DFT results

Task: estimate the DFT (r2SCAN) result for rhombohedral Na3Cr3TiSe8 (R-3m).
Answer: Cr magnetic moment 2.92 Bohr magnetons and Ti magnetic moment 0.08 Bohr magnetons

Task: estimate the DFT (r2SCAN) result for monoclinic Sr2AmSbO6 (P2_1/c).
Answer: Am magnetic moment 5.36 Bohr magnetons

Q: What does r²SCAN+rVV10 give for rhombohedral K4BiNp3S8 (R-3m)?
A: The Np magnetic moment is 3.67 Bohr magnetons.

Task: estimate the r²SCAN+U result for monoclinic GaVF4 (C2/c).
Answer: V magnetic moment 1.55 Bohr magnetons

Q: What does DFT (r2SCAN) give for tetragonal FePt3 (I4/mmm)?
A: The Fe magnetic moment is 3.48 Bohr magnetons.
In the lab, FePt3 (Cu3Au type, Pm-3m) shows an ordered moment of 3.3 μB (for Fe, atomically ordered, neutron diffraction).

Q: What does DFT (r2SCAN) give for orthorhombic LiEuTiO4 (Pbcm)?
A: The Eu magnetic moment is 5.95 Bohr magnetons.

Q: What does DFT (r2SCAN) give for cubic Mn7Fe (Fm-3m)?
A: The Fe magnetic moment is 2.41 Bohr magnetons.

Q: What does r²SCAN+rVV10 give for monoclinic EuSnS2 (P2_1/c)?
A: The Eu magnetic moment is 6.82 Bohr magnetons.